First-principles data

When the Sc_Hf–C_O complex in ordered Hf0.5Zr0.5O2 (space group Pc) (orthorhombic (polar), (001) planes occupied alternately by Hf and Zr, defect charge +1, O site with CN = 3, C1 local symmetry) is calculated with HSE06 at r²SCAN's lattice (remark: the structure may be metastable in r2SCAN; the ground state's spin is unsure), the shortest defect bond length d_C-O from a single-k-point calculation in the 96-site supercell is 1.424 Å.
We ran DFT (r2SCAN) on a Ga atom (neighbours O at 1.82, 1.83 and 1.87 Å; H at 1.64 Å; nearest metal Ga at 3.11 Å; 1.64 Å from the defect) at an O vacancy holding two H (charge 0; as two H on metals; the missing O was bonded to 3 In and 1 Ga; nearest metals Ga at 1.9 Å, In at 2.3 Å, In at 2.4 Å, In at 2.8 Å and Zn at 3.3 Å) in a-InGaZnO4 (low density, 5.53 g/cc) (remark: such values missed their lab check; a learned potential made the glass; includes a lasting rearrangement of the glass) and found that its C_Q(⁷¹Ga) is -13.1 MHz and its asymmetry parameter of the nuclear quadrupole interaction is 0.16.